DFT results

OsAl (Pm-3m), dissolved Y, rich limits set by the pure elements or spontaneous vacancies, ignoring other compounds
functional: r2SCAN
remark: this method missed its lab check; this route is in doubt
activation energy for Os-vacancy-mediated diffusion at equilibrium under Os-rich conditions, referenced to the most stable site: 4.12 eV
Os-rich equilibrium activation enthalpy of diffusion via V_Al, with its most stable site as the zero of energy: 5.97 eV
Al-rich equilibrium activation enthalpy of diffusion via V_Os, with its most stable site as the zero of energy: 3.09 eV
activation energy for Al-vacancy-mediated diffusion at equilibrium under Al-rich conditions, referenced to the most stable site: 8.48 eV